Simulation summary

compound  system  functional  remark  result
clean Cu(111) surface  reaction Hf(NMe2)4 → C8H23HfN4* + H* (by C-H scission; Hf(NMe2)4 = tetrakis(dimethylamido)hafnium) at a full inhibitor layer of butyl(dimethylamino)dimethylsilane (bound by SiMe2(nBu)(NMe2) → SiC8H20N* + ½ H2; 1.3 per nm²), less one molecule per cell,, 1.48 nm² periodic slab model  optB88-vdW//r2SCAN+rVV10  not checked against measurements  transition-state energy relative to the separated reactants -0.53 eV; barrier height measured from the adsorbed state 0.87 eV
amorphous SiO$_{2}$ surface with an OH density of 4.1 nm⁻²  reaction O-H* + MoO2Cl2 → O-MoO2Cl* + HCl at a full inhibitor layer of (dimethylamino)trimethylsilane (bound by SiMe3(NMe2) + H* → SiC3H9* + C2H7N; 2.8 per nm²), 1.45 nm² periodic slab model  HSE06-D3(BJ)//r2SCAN+rVV10  not checked against measurements; one patch of a glass that a learned potential made; the slab has a lower form  transition-state energy relative to the separated reactants 0.70 eV; barrier height measured from the adsorbed state 1.29 eV; reaction energy before product desorption, relative to the separated reactants -0.02 eV; reaction energy from the separated reactants to the separated products 0.20 eV
a-Si$_{3}$N$_{4}$ with an areal density of 4.3 per nm² for NH$_{2}$ and 4.3 per nm² for NH  reaction N-H* + Ru(tmm)(CO)3 → N-Ru(CO)3(tmm·H)* (Ru(tmm)(CO)3 = tricarbonyl(trimethylenemethane)ruthenium) at a full inhibitor layer of benzoic acid (bound by PhCOOH + NH2* → C7H5O2* + NH3; 4.3 per nm²), 1.16 nm² periodic slab model  optB88-vdW//r2SCAN+rVV10  not checked against measurements; from a constrained structure, not a true saddle; its edge-sharing tetrahedra may be unusually reactive; one patch of a glass that a learned potential made; the slab has a lower form  transition-state energy relative to the separated reactants 4.33 eV; barrier height measured from the adsorbed state 5.00 eV; change in transition-state energy due to the inhibitor (inhibited − uninhibited, most favorable site on each) 4.19 eV
bare W(110)  reaction Zr(NMe2)4 → C8H23N4Zr* + H* (by C-H scission; Zr(NMe2)4 = tetrakis(dimethylamido)zirconium) at a full inhibitor layer of (dimethylamino)trimethylsilane (bound by SiMe3(NMe2) → SiC5H14N* + ½ H2; 2.0 per nm²), less one molecule per cell,, 1.48 nm² cell  r2SCAN+rVV10  not checked against measurements; other bonds change too  transition-state energy relative to the separated reactants -1.83 eV; barrier height measured from the adsorbed state 0.50 eV; change in transition-state energy due to the inhibitor (inhibited − uninhibited, most favorable site on each) 1.95 eV; reaction energy before product desorption, relative to the separated reactants -3.17 eV